DFT results

We ran r²SCAN+rVV10 on (1-ethyl-1,4-cyclohexadiene)(ethylbenzene)ruthenium adsorbed on bare Ru(0001) surface (1.01 nm² cell) (remark: crowded by its periodic images; the adsorbed molecule has a nearly broken bond) and found that its minimum adsorbate–surface Ru–Ru distance is 2.38 Å, its shortest distance from the molecule's C to the surface's Ru is 2.14 Å, its largest relative Ru–C bond length change (elongation) in the adsorbed molecule is 91 % and its total Bader charge of the adsorbed molecule is -0.54 e.